Computed values

According to r²SCAN+SOC, a Mg₄PtPdGe₂(11-20) slab in P-6m2, No. 187 (4.4 Å slab) (remark: doubtful: it includes the strain energy of another functional's geometry) has a surface energy of 1.00 J m⁻². At the HSE level, a neutral Ru antisite on the Al site (Ru(Al)) in RuAl₁₂ in Im-3, No. 204 (26-atom supercell, Al-rich conditions) (remark: doubtful: it includes the strain energy of another functional's geometry) shows an E_form of 1.85 eV. At the mBEEF level, MgScS₂ in R-3m, No. 166 shows a near-Fermi-level density of states (DOS, window half-width ≈ 0.2 eV) of 0.433 states/eV per atom and an average v_F of 4.487 10⁵ m/s. At the GGA-PBEsol level, FrVTe₂ in C2/c, No. 15 (remark: doubtful: the moment doesn't fit the electron count, so bands are partly filled on this k-mesh) shows a near-Fermi-level density of states (DOS, window half-width ≈ 0.4 eV) of 0.706 states/eV per atom, an electron spin polarization in an energy window around E_F of -1.44 % and a largest single-site spin moment (m_max) of 0.532 μB. At the HSE level, Mg₇YZn₅ in Cm, No. 8 shows a near-Fermi-level density of states (DOS, window half-width ≈ 0.4 eV) of 0.261 states/eV per atom. At the HSE level, the neutral Cd vacancy (V(Cd)) in LaAgCdP₂ in P3m1, No. 156 (pure-element reservoirs, 45-atom supercell) (remark: doubtful: it includes the strain energy of another functional's geometry) shows an E_form of 2.70 eV. According to HSE, a neutral W antisite on the Ta site (W(Ta)) in Ta₂W₃C₅ in P-6m2, No. 187 (40-atom simulation cell) has a near-Fermi-level density of states (DOS, window half-width ≈ 0.4 eV) of 0.311 states/eV per atom. At the HSEsol level, the (11-20) surface of YScAsTe in R3m (4.0 Å film) shows a near-Fermi-level density of states (DOS, window half-width ≈ 0.2 eV) of 0.526 states/eV per atom. At the r²SCAN+rVV10 level, a neutral O interstitial in HfTaNbC3 in P3m1 (48-atom cell) shows a near-Fermi-level density of states (DOS, window half-width ≈ 0.4 eV) of 0.350 states/eV per atom. According to r²SCAN+D3(BJ), Zr4AuIn3 in P4/mmm has a near-Fermi-level density of states (DOS, window half-width ≈ 0.2 eV) of 0.631 states/eV per atom. At the GGA-PBEsol level, substitutional Br on the Cl site (Br(Cl)) in Ba₃Tb₂O₅Cl₂ in I4/mmm, No. 139 (site fraction 1/4) shows an a-axis lattice constant of 4.407 Å, a c lattice constant of 24.93 Å, a ⟨d⟩ from the doped site to its 14 NNs of 3.507 Å and a volumetric strain based on volume per atom of 1.230 %. According to GGA-PBEsol, a Zr₄PtGa(100) slab in I422, No. 97 (10.0 Å slab) has a calculated E_g of 0.00 eV.